{"compound": "CsAlCl4(100) slab", "space_group": "Pnma, #62", "system": "17.5 Å slab", "method": "r²SCAN+rVV10", "E_vac − E_CBM [eV]": 1.11}
{"compound": "Ni5Al(10-10) slab", "space_group": "P-62m, #189", "system": "11.2 Å slab", "method": "r²SCAN+rVV10", "density of states N(E) averaged over approximately E_F ± 0.2 eV [states/eV per atom]": 0.969, "spin polarisation in the vicinity of the Fermi level [%]": -58.17, "maximum local spin moment [μB]": 0.724}
{"compound": "Cu2GaAlSe4", "space_group": "I-42m, #121", "expt.": "CuAl0.5Ga0.5Se2 (alloy): band gap = 2.21 eV (single crystal, 10 K, from A exciton series, wavelength-modulated reflectivity)", "method": "optB86b-vdW", "calculated maximum gap around the Fermi energy [eV]": 0.244, "calculated E_gap (HOMO-LUMO) [eV]": 0.244}
{"compound": "PtNi3B2", "space_group": "Fmm2, #42", "method": "r²SCAN", "calculated band gap [eV]": 0.00}
{"compound": "Zr4PtGa(100) slab", "space_group": "I422, #97", "system": "10.0 Å slab", "method": "PBEsol", "surface energy γ [J/m2]": 2.06}
{"compound": "MgYAg6", "space_group": "C2/m", "method": "LDA", "density of states N(E) averaged over approximately E_F ± 0.4 eV [states/eV per atom]": 0.389}
{"compound": "Cu4Al", "system": "film with its surfaces parallel to the (110) planes, thickness ≈ 12 Å, indexed as {210} in the underlying cubic cell, Ir substituted for the outermost Cu", "method": "optPBE-vdW", "workfunction [eV]": 4.96}
{"compound": "Mg5Au3", "space_group": "P63/mcm, #193", "system": "Cd_Mg defect (8-fold site), 1 of 20 replaced", "method": "HSE06", "remark": "doubtful: it includes the strain energy of another functional's geometry", "substitutional energy [eV]": 0.37}
{"compound": "Co4ZnGa3", "space_group": "P4/mmm, #123", "method": "HISS", "calculated band gap [eV]": 0.00}
{"compound": "Sn2Ge2S3Se5", "space_group": "P3m1, #156", "system": "In_Sn defect (next to 6 Se), 1 of 6 replaced", "method": "rVV10", "remark": "doubtful: it relaxed to a cell whose proportions differ from the given one's by over 8%", "substitutional energy [eV]": 0.27}
{"compound": "Ag2Cu3Al2(001) slab", "space_group": "C2/m, #12", "system": "13.8 Å slab", "method": "r²SCAN", "surface energy γ [J/m2]": 1.10}
{"compound": "HfS3", "space_group": "P21/m, #11", "system": "Ga_Hf defect, 1 of 8 replaced", "method": "rVV10", "total magnetic moment per cell [μB]": 1, "maximum local spin moment [μB]": 0.136}